Calculated properties

At the r²SCAN level, CuCNS (P63mc) (+0.5% (10-10) biaxial strain) shows an εs of 5.3.

According to PBEsol, LiBiS2 (R-3m) (-1.5% biaxial strain in the (0001) plane) has an εs of 56.2.